First-principles data

Compound & Symmetry & Method & Result \\
\hline
Fe$_{3}$CoNi$_{2}$ & Cmmm & r2SCAN & iron 3d density of states at the Fermi energy per eV per iron atom 0.73; cobalt 3d density of states at the Fermi energy per eV per cobalt atom 0.33; nickel 3d density of states at the Fermi energy per eV per nickel atom 0.53 \\
EuRhGe$_{3}$ & I4mm & r2SCAN & europium 5d density of states at the Fermi energy per eV per europium atom 0.24; europium 4f density of states at the Fermi energy per eV per europium atom 0.88; rhodium 4d density of states at the Fermi energy per eV per rhodium atom 0.34; germanium 4s density of states at the Fermi energy per eV per germanium atom 0.047; germanium 4p density of states at the Fermi energy per eV per germanium atom 0.23 \\
Ba$_{3}$Pd$_{7}$In$_{2}$ & R$\bar{3}$m & r2SCAN & barium 5d density of states at the Fermi energy per eV per barium atom 0.33; palladium 4d density of states at the Fermi energy per eV per palladium atom 0.21; indium 5s density of states at the Fermi energy per eV per indium atom 0.083; indium 5p density of states at the Fermi energy per eV per indium atom 0.53 \\
In$_{5}$P$_{3}$Te$_{3}$ & Pmm2 & r²SCAN+rVV10 & indium 5s density of states at the Fermi energy per eV per indium atom 0.00; indium 5p density of states at the Fermi energy per eV per indium atom 0.00; phosphorus 3p density of states at the Fermi energy per eV per phosphorus atom 0.00; tellurium 5s density of states at the Fermi energy per eV per tellurium atom 0.00; tellurium 5p density of states at the Fermi energy per eV per tellurium atom 0.017 \\
Cu2Au8Zn3 & Cmmm & r2SCAN & copper 3d density of states at the Fermi energy per eV per copper atom 0.10; gold 5d density of states at the Fermi energy per eV per gold atom 0.057; zinc 3d density of states at the Fermi energy per eV per zinc atom 0.005 \\
HfCo & Cmcm & r2SCAN & hafnium 5d density of states at the Fermi energy per eV per hafnium atom 0.32; cobalt 3d density of states at the Fermi energy per eV per cobalt atom 0.19 \\
Lu$_{6}$Mn$_{23}$ & Fm$\bar{3}$m & r2SCAN & lutetium 5d density of states at the Fermi energy per eV per lutetium atom 0.54; lutetium 4f density of states at the Fermi energy per eV per lutetium atom 0.001; manganese 3d density of states at the Fermi energy per eV per manganese atom 0.31 \\
Sc2MnRu3 & P63/mmc & r2SCAN & scandium 3d density of states at the Fermi energy per eV per scandium atom 0.54; manganese 3d density of states at the Fermi energy per eV per manganese atom 0.52; ruthenium 4d density of states at the Fermi energy per eV per ruthenium atom 1.13 \\
MgCuIn3 & P21/c & r2SCAN & copper 3d density of states at the Fermi energy per eV per copper atom 0.067; indium 5s density of states at the Fermi energy per eV per indium atom 0.10; indium 5p density of states at the Fermi energy per eV per indium atom 0.30 \\
ordered TiGe$_{0.25}$Si$_{0.75}$ & P2$_{1}$/m & r2SCAN & titanium 3d density of states at the Fermi energy per eV per titanium atom 0.39; germanium 4s density of states at the Fermi energy per eV per germanium atom 0.003; germanium 4p density of states at the Fermi energy per eV per germanium atom 0.039; silicon 3p density of states at the Fermi energy per eV per silicon atom 0.039 \\
Sr$_{3}$Pd$_{4}$Sb$_{4}$ & Immm & r²SCAN+rVV10 & strontium 4d density of states at the Fermi energy per eV per strontium atom 0.29; palladium 4d density of states at the Fermi energy per eV per palladium atom 0.30; antimony 5s density of states at the Fermi energy per eV per antimony atom 0.034; antimony 5p density of states at the Fermi energy per eV per antimony atom 0.48 \\
La$_{4}$BiAsSe$_{2}$ & P2/m & r²SCAN+rVV10 & selenium 4p density of states at the Fermi energy per eV per selenium atom 0.052 \\
ordered InSb$_{0.125}$As$_{0.875}$ & F$\bar{4}$3m & r²SCAN+rVV10 & indium 5s density of states at the Fermi energy per eV per indium atom 0.00; indium 5p density of states at the Fermi energy per eV per indium atom 0.00; antimony 5s density of states at the Fermi energy per eV per antimony atom 0.00; antimony 5p density of states at the Fermi energy per eV per antimony atom 0.006; arsenic 4s density of states at the Fermi energy per eV per arsenic atom 0.00; arsenic 4p density of states at the Fermi energy per eV per arsenic atom 0.003 \\
TlAgUTe3 & Cmcm & r²SCAN+rVV10 & tellurium 5p density of states at the Fermi energy per eV per tellurium atom 0.12 \\
Tm$_{8}$CoIn$_{3}$ & P6$_{3}$mc & r2SCAN & thulium 5d density of states at the Fermi energy per eV per thulium atom 0.12; cobalt 3d density of states at the Fermi energy per eV per cobalt atom 0.072; indium 5s density of states at the Fermi energy per eV per indium atom 0.004; indium 5p density of states at the Fermi energy per eV per indium atom 0.055 \\
V4RuRh3 & Pmc21 & r2SCAN & vanadium 3d density of states at the Fermi energy per eV per vanadium atom 0.80; ruthenium 4d density of states at the Fermi energy per eV per ruthenium atom 0.25; rhodium 4d density of states at the Fermi energy per eV per rhodium atom 0.24 \\
La$_{2}$Ni$_{3}$AgSn$_{4}$ & P$\bar{4}$m2 & r2SCAN & lanthanum 5d density of states at the Fermi energy per eV per lanthanum atom 0.64; lanthanum 4f density of states at the Fermi energy per eV per lanthanum atom 0.089; nickel 3d density of states at the Fermi energy per eV per nickel atom 0.57; silver 4d density of states at the Fermi energy per eV per silver atom 0.067; tin 5s density of states at the Fermi energy per eV per tin atom 0.039; tin 5p density of states at the Fermi energy per eV per tin atom 0.33 \\
Sr$_{3}$Y$_{3}$MgS$_{8}$ & R$\bar{3}$m & r²SCAN+rVV10 & strontium 4d density of states at the Fermi energy per eV per strontium atom 0.32; yttrium 4d density of states at the Fermi energy per eV per yttrium atom 0.57; sulfur 3p density of states at the Fermi energy per eV per sulfur atom 0.022 \\
YSc & C2/m & r2SCAN & yttrium 4d density of states at the Fermi energy per eV per yttrium atom 0.76; scandium 3d density of states at the Fermi energy per eV per scandium atom 1.01 \\
In$_{2}$S & P31m & r²SCAN+rVV10 & indium 5s density of states at the Fermi energy per eV per indium atom 0.062; indium 5p density of states at the Fermi energy per eV per indium atom 0.067; sulfur 3p density of states at the Fermi energy per eV per sulfur atom 0.062 \\
BaCa$_{2}$Mg$_{2}$ & P4/mbm & r2SCAN & barium 5d density of states at the Fermi energy per eV per barium atom 1.10; calcium 3d density of states at the Fermi energy per eV per calcium atom 0.89 \\
Y$_{3}$Ni$_{5}$Si & Imma & r2SCAN & yttrium 4d density of states at the Fermi energy per eV per yttrium atom 0.56; nickel 3d density of states at the Fermi energy per eV per nickel atom 0.43; silicon 3p density of states at the Fermi energy per eV per silicon atom 0.41 \\
CrRu$_{6}$Al$_{5}$ & Cmmm & r2SCAN & chromium 3d density of states at the Fermi energy per eV per chromium atom 0.54; ruthenium 4d density of states at the Fermi energy per eV per ruthenium atom 0.87; aluminum 3p density of states at the Fermi energy per eV per aluminum atom 0.10 \\
ZrTi$_{2}$Ir$_{3}$ & P4/mmm & r2SCAN & zirconium 4d density of states at the Fermi energy per eV per zirconium atom 0.71; titanium 3d density of states at the Fermi energy per eV per titanium atom 0.82; iridium 5d density of states at the Fermi energy per eV per iridium atom 0.22 \\